Computed values

We ran HSE12 on Ti6VCrMn8 (I4/mmm) and found that its cell volume per atom is 12.3 A^3/atom.
We ran SevenNet-0 (machine-learned potential) on intermetallic Fe$_7$Co (I4/mmm) and found that its cell volume per atom is 11.4 A^3/atom.
When ScIrCoGe (scandium iridium cobalt germanide) (F$\bar{4}$3m) is calculated with r²SCAN, the cell volume per atom is 14.4 A^3/atom.
When CuSnSb (copper tin antimonide) (F$\bar{4}$3m) is calculated with r²SCAN, the cell volume per atom is 23.1 A^3/atom.
We ran GGA-PBEsol on Hf4TiN4 (I4/m) and found that its cell volume per atom is 12.2 A^3/atom.
When intermetallic TiRuCoAl (Pmmm) is calculated with r²SCAN, the cell volume per atom is 13.0 A^3/atom.
We ran DFT-LDA on ZrGe (zirconium germanide) (Pnma) (pressurized to 2 GPa) and found that its cell volume per atom is 17.9 A^3/atom.
When Zr$_3$Pt$_2$Si$_4$ (zirconium platinum silicide) (C2/m) is calculated with PET-OMat-S (machine-learned potential), the cell volume per atom is 16.9 A^3/atom.